Computed values

According to LDA, hexagonal close-packed Ge(0001) (12.5 Å film) has a density of states within about 0.2 eV of the Fermi level of 0.535 states/eV per atom. At the rVV10 level, orthorhombic NiPtSi2(100) [#31] (3.5 Å film) (remark: doubtful) shows a density of states within about 0.2 eV of the Fermi level of 0.628 states/eV per atom. According to PBE, orthorhombic MnNbB2 [#38] has a density of states within about 0.2 eV of the Fermi level of 0.555 states/eV per atom, a mean Fermi velocity of 2.946 10⁵ m/s, a spin polarisation near the Fermi level of 36.17 % and a largest spin moment on one atom of 1.937 μB. At the PBE level, tetragonal CoTa2(101) [#140] (7.7 Å film) shows a density of states within about 0.2 eV of the Fermi level of 1.150 states/eV per atom. At the LDA level, bcc Au(111) (7.5 Å film) shows a density of states within about 0.2 eV of the Fermi level of 0.311 states/eV per atom. According to LDA, Pd(110) (5.6 Å film) has a density of states within about 0.2 eV of the Fermi level of 2.553 states/eV per atom. According to RPBE, MoP [P-6m2] has a density of states within about 0.2 eV of the Fermi level of 0.385 states/eV per atom and a mean Fermi velocity of 6.239 10⁵ m/s. At the PBE level, zinc-blende NbN(110) [#216] (13.5 Å film) (remark: doubtful) shows a density of states within about 0.2 eV of the Fermi level of 0.220 states/eV per atom. At the PBE level, a (110)-oriented film of AlAu2 (about 9 Å thick, with Zn for the outermost Al) (remark: doubtful) shows a density of states within about 0.2 eV of the Fermi level of 0.301 states/eV per atom. At the LDA level, trigonal Al2YGe2(11-20) [#164] (8.5 Å film) shows a density of states within about 0.2 eV of the Fermi level of 0.587 states/eV per atom. According to PBE, the (001) surface of Ni [Fm-3m] (7.0 Å film) has a density of states within about 0.2 eV of the Fermi level of 1.849 states/eV per atom, a spin polarisation near the Fermi level of -82.14 % and a largest spin moment on one atom of 0.712 μB. At the vdW-DF-cx level, a sheet of YCBr [C2/m] (1 layer) shows a density of states within about 0.2 eV of the Fermi level of 0.263 states/eV per atom. At the LDA level, MoSi2-type ZnTi2 shows a density of states within about 0.2 eV of the Fermi level of 1.029 states/eV per atom and a mean Fermi velocity of 2.667 10⁵ m/s. At the PBE+D3(BJ) level, the (100) surface of Au9HgSn2 [C2] (13.1 Å film) shows a density of states within about 0.2 eV of the Fermi level of 0.301 states/eV per atom. At the PBE level, tetragonal InCu2La2 [#127] shows a density of states within about 0.2 eV of the Fermi level of 0.776 states/eV per atom. According to LDA, tetragonal NiCo2Si6(100) [#139] (7.5 Å film) has a density of states within about 0.2 eV of the Fermi level of 0.567 states/eV per atom. According to LDA, a sheet of WMoTe4 [Pmn21] (1 layer) has a density of states within about 0.2 eV of the Fermi level of 0.203 states/eV per atom. According to PBEsol, the (110) surface of InGaSe2 [P4/mmm] (11.3 Å film) has a density of states within about 0.2 eV of the Fermi level of 0.400 states/eV per atom. At the RPBE level, delta-HfN(001) (4.5 Å film) shows a density of states within about 0.2 eV of the Fermi level of 0.431 states/eV per atom. At the PBEsol level, a (111)-oriented film of Ga3Lu (about 10 Å thick) (remark: doubtful) shows a density of states within about 0.2 eV of the Fermi level of 0.431 states/eV per atom. According to PBE, CaF2-type CoSi2 has a density of states within about 0.2 eV of the Fermi level of 0.354 states/eV per atom and a mean Fermi velocity of 7.290 10⁵ m/s. According to PBEsol, tetragonal Au2SrAs2(100) [#129] (6.8 Å film) has a density of states within about 0.2 eV of the Fermi level of 0.360 states/eV per atom. At the PBEsol level, hexagonal Ag3Au(0001) [#194] (11.8 Å film) (remark: doubtful) shows a density of states within about 0.2 eV of the Fermi level of 0.378 states/eV per atom. At the PBE level, monoclinic Al5Co2 [#12] shows a density of states within about 0.2 eV of the Fermi level of 0.407 states/eV per atom.